With r2SCAN, we obtain for the (111) monoclinic NbW₄ surface (No. 12) an E_surf of 3.28 J m-2.
With r2SCAN, we obtain for monoclinic Ni₂AlP (No. 14) a mass density of 5.97 g/cm³, an E_hull (compound itself excluded from the hull) of 48 meV per atom, a cohesive energy of the solid of 4.63 eV atom⁻¹ and a Fermi-level density of states of 0.28 per eV per atom.
Calculations on the (101̄2) hexagonal Ni₂NbGa surface (No. 194) with r2SCAN yield an E_surf of 2.40 J m-2.
With r2SCAN+rVV10, we obtain for the (02-21) surface of Ga3O3N (R-3m) an E_surf of 1.90 J m-2.
When K2HgSnSe4 (tetragonal) is measured, the band gap is 2.01 eV. Calculations on K2HgSnSe4 (I-42m) with HSE06 yield a calculated electronic band gap of 2.43 eV.
With r2SCAN, we obtain for rhombohedral Mg₂In₃CrS₈ (No. 166) a wavenumber of the softest optical phonon of 56 cm^-1.
Calculations on cubic Mg₆TiO₈ (No. 225) with DD-r2SCANH yield a calculated electronic band gap of 7.10 eV.
With the bands' velocities (r2SCAN, with PBEsol's spin-orbit correction), we obtain for HfSiAs (P4/nmm) a ħω_p (r2SCAN, incl. any SOC correction) of 5.08 eV.
Calculations on orthorhombic ScZr₂N₃ (No. 71) with linear response in r2SCAN yield an electron-phonon mass enhancement parameter λ of 0.53.
Calculations on tetragonal CaCoN (No. 131) with r2SCAN yield a mass density of 4.20 g/cm³, an E_hull (compound itself excluded from the hull) of -21 meV per atom and a cohesive energy of the solid of 4.58 eV atom⁻¹.
With Meep, on r2SCAN, we obtain for rhombohedral Ni₂CuSi₄ (No. 166) a wire-grid polarizer extinction ratio at 193 nm of 20.6 dB and a transmittance of the wire-grid polariser at a wavelength of 193 nm of 34 %.
Measurements on GaAs (F-43m) find a band gap of 1.42 eV (sphalerite, 298 K) and a density of 5.32 g/cm³ (cubic, 298 K). With HSEsol, we obtain for zinc-blende gallium arsenide (No. 216) a calculated min. direct gap of 1.42 eV, a mass density of 5.39 g/cm³ and an E_hull (compound itself excluded from the hull) of -450 meV per atom.